- Sn1 Ti1 Zn2 (space group P4/mmm): LAK mean atomic volume 17.4 Å³/atom
- Ag1 Br6 Na2 Tl1 (space group R3): LDA mean atomic volume 27.4 Å³/atom
- K1 O1 Rb1 (space group R-3m): HSE06 calculated VBM–CBM gap 2.81 eV
- N1 V2 W1 (space group C2/m): r²SCAN+SOC mean atomic volume 11.8 Å³/atom
- Ga1 Sn1 Zn2 Zr2 (space group P-6m2): HSEsol calculated VBM–CBM gap 0.00 eV
- N2 O1 Ti2 (space group C2/m): PBEsol mean atomic volume 10.7 Å³/atom
- Al6 Cu1 Rh1 (space group Cmmm): HSE06 density of states within about 0.2 eV of the Fermi energy 0.324 states/eV per atom
- Fe4 Ge1 Si3 (space group Im-3m): TPSS formation energy per atom -0.43 eV/atom